crystal  space group  system  theory  remark  result
TiSi2  Fddd  F trapped at a vacancy of Ti, F next to 1 Si and 1 Ti  PBEsol on rescaled r2SCAN geometries  not checked against measurements  binding energy of interstitial fluorine to the vacancy excluding ZPE (positive for attraction) 1.91 eV; F–vacancy binding energy (relative to interstitial F, positive for attraction, with r2SCAN ZPE correction) 1.90 eV
Pt  Fm-3m, No. 225  F–vacancy complex, F coordinated by 12 Pt  r²SCAN  not checked against measurements; run without spin, though r2SCAN would give the crystal moments  binding energy of interstitial fluorine to the vacancy excluding ZPE (positive for attraction) 2.61 eV; vacancy trapping energy of interstitial fluorine with zero-point correction (positive when trapping is favorable) 2.65 eV
Ni2Si  Pnma, No. 62  bound F–vacancy pair, with the vacancy on the Ni site,, most stable of the nonequivalent Ni vacancy sites, F neighboring 1 Si  RPBE on rescaled r2SCAN geometries  not checked against measurements  binding energy of interstitial fluorine to the vacancy excluding ZPE (positive for attraction) 1.90 eV; F–vacancy binding energy (relative to interstitial F, positive for attraction, with r2SCAN ZPE correction) 1.91 eV
Ag  Fm-3m, No. 225  F–vacancy complex, F coordinated by 12 Ag  r2SCAN+rVV10 on rescaled r2SCAN geometries  not checked against measurements  binding energy of interstitial fluorine to the vacancy excluding ZPE (positive for attraction) 1.42 eV
NbAl3  I4/mmm, No. 139  bound F–vacancy pair, with the vacancy on the Al site,, lowest-energy Al site, F coordinated by 1 Al and 2 Nb  r2SCAN+rVV10 on rescaled r2SCAN geometries  not checked against measurements  binding energy of interstitial fluorine to the vacancy excluding ZPE (positive for attraction) 1.55 eV; F–vacancy binding energy (relative to interstitial F, positive for attraction, with r2SCAN ZPE correction) 1.56 eV
TiSi  Pnma, No. 62  bound F–vacancy pair, with the vacancy on the Ti site,, F coordination: 3 Ti + 3 Si  RPBE on rescaled r2SCAN geometries  not checked against measurements  binding energy of interstitial fluorine to the vacancy excluding ZPE (positive for attraction) 1.42 eV; F–vacancy binding energy (relative to interstitial F, positive for attraction, with r2SCAN ZPE correction) 1.44 eV
Ta2N  P-31m, No. 162  bound F–vacancy pair, with the vacancy on the Ta site,, F coordination: 3 Ta + 3 N  PBEsol on rescaled r2SCAN geometries  not checked against measurements  binding energy of interstitial fluorine to the vacancy excluding ZPE (positive for attraction) 2.64 eV; F–vacancy binding energy (relative to interstitial F, positive for attraction, with r2SCAN ZPE correction) 2.66 eV
OsAl  Pm-3m  F trapped at a vacancy of Os, F next to 2 Al  RPBE on rescaled r2SCAN geometries  not checked against measurements  binding energy of interstitial fluorine to the vacancy excluding ZPE (positive for attraction) 3.16 eV; F–vacancy binding energy (relative to interstitial F, positive for attraction, with r2SCAN ZPE correction) 3.18 eV
Ni  Fm-3m, No. 225  F–vacancy complex, ferromagnetic, F with 9 Ni neighbors  PBEsol on rescaled RPBE geometries  not checked against measurements  binding energy of interstitial fluorine to the vacancy excluding ZPE (positive for attraction) 2.79 eV; F–vacancy binding energy (relative to interstitial F, positive for attraction, including RPBE zero-point energy) 2.84 eV